DFT results

## amorphous InGaZnO4 generated with a cooling rate of 270 K/ps, O atom (bonded to 3 In and 1 Zn; 3.05 Å from the defect) at an O vacancy holding one H (charge +1; as H on metal; the missing O was bonded to 2 In and 2 Zn; nearest metals Zn at 1.7 Å, Zn at 2.0 Å, In at 2.1 Å, In at 3.0 Å and In at 3.5 Å)
r2SCAN meta-GGA results
remark: such values missed their lab check; a learned potential made the glass
¹⁷O NMR quadrupolar coupling parameter C_Q: -2.69 MHz
quadrupolar asymmetry parameter ηQ: 0.51